Compound  Space group  System  Method  Remark  Result  experiment
WMoCr  P3m1, trigonal  -  PET-OMat-S (machine-learned potential)  -  minimum optical phonon frequency ω_min at the Γ point (imaginary modes negative) 148.6 cm⁻¹  -
Au2Cu2SnBi  I4mm, tetragonal  Ag_Au (next to 1 Au, 4 Bi, 4 Cu and 1 Sn), 1 of 10 replaced  HSE06  -  ΔE_sub 0.4 eV  -
CoTeO3  Pnma  (001) surface, 10.5 Å film  HSE06  not the ground state  calculated bandgap energy 4.0 eV  -
ZrCuSn  P63mc  -  PBEsol  -  atomic volume 18 A^3/atom  -
Cd4Hg3Te7  R3m, rhombohedral  Mn_Cd (site 3 of 4), 1 of 12 replaced  r2SCAN  -  calculated largest gap near EF 0.223 eV; calculated gap between the highest occupied and lowest unoccupied levels 0.223 eV  -
Mg2AgAuIn2Te6  P1, triclinic  -  PBEsol  doubtful: the gap is so narrow that the bands may be crossed or inverted  calculated bandgap energy 0.1 eV  -
α-CdP2  -  -  DD-PBE0  -  calculated largest gap near EF 2.017 eV; calculated gap between the highest occupied and lowest unoccupied levels 2.017 eV  CdP2 (phase not stated): band gap = 2.02 eV
In3AsS2  Immm, orthorhombic  neutral H_i, 30-atom supercell  r2SCAN  -  near-Fermi-level density of states (DOS, window half-width ≈ 0.4 eV) 0.239 states/eV per atom  -
Fe2Pd8Al (100) surface  C2/m, monoclinic  13.2 Å thick film  r2SCAN  -  magnetic moment 0.8 μB per atom  -
Sn3C2Si7  Cm, monoclinic  -  PBEsol  -  atomic volume 18 A^3/atom  -
Mg2ScPd2 (0001) surface  P-3m1, trigonal  11.0 Å thick film  TM  doubtful  near-Fermi-level density of states (DOS, window half-width ≈ 0.2 eV) 0.585 states/eV per atom  -
Sr2Cu3O5 (100) surface  Cmmm, orthorhombic  5.8 Å thick film  BLYP  doubtful: it includes the strain energy of another functional's geometry  γ_surf 0.8 J m⁻²  -
Y5ZrN6  C2/m, monoclinic  C_N (site 1 of 2), 1 of 18 replaced  r2SCAN  -  ΔE_sub 2.7 eV  -
NbRhSb (110) surface  F-43m, cubic  8.7 Å thick film  r2SCAN  -  VBM depth below vacuum 4.6 eV  -
AlB2-type TaB2 (10-11) surface  P6/mmm, hexagonal  12.4 Å thick film  r2SCAN  -  mean nearest-neighbour distance 1.963 Å; height difference between the highest and lowest nuclei in the film 11.05 Å; min. internuclear distance 1.691 Å  -
CoPtCu4 (10-10) surface  P-3m1, trigonal  6.7 Å thick film  HSE06  doubtful: it includes the strain energy of another functional's geometry  γ_surf 1.6 J m⁻²  -
Sc2W2C3  P-1, triclinic  -  r2SCAN+SOC  -  near-Fermi-level density of states (DOS, window half-width ≈ 0.4 eV) 0.327 states/eV per atom  -
LaFeSi2 (100) surface  Cmcm, orthorhombic  10.3 Å thick film  r2SCAN  doubtful  spin polarisation in the vicinity of the Fermi level -7.52 %  -
MgFeRhPt  F-43m  (110) surface, 6.4 Å film  HSE06  -  work function φ 4.3 eV  -
ZrCd3  Pm-3m, cubic  neutral V_Cd, 32-atom supercell  HSE06  -  near-Fermi-level density of states (DOS, window half-width ≈ 0.4 eV) 0.654 states/eV per atom  -
CaSn4Se6  -  (100) film, about 9 Å thick (on the ordered crystal's own axes), with Te for the outermost Se  BEEF-vdW  -  calculated bandgap energy 0.0 eV  -
PbCdSn2SeS3  Cm, monoclinic  -  PBEsol  doubtful: the cell and its end members may not have kept one structure  mixing energy relative to PbCdSn2Se4 and PbCdSn2S4 in the C2/m structure 2.812 meV per atom  -
TiVO3  P21/m, monoclinic  -  PBEsol  -  atomic volume 10 A^3/atom  -
VRh5  -  film, in (010) orientation,, with a thickness of about 11 Å  LDA  -  near-Fermi-level density of states (DOS, window half-width ≈ 0.2 eV) 0.991 states/eV per atom  -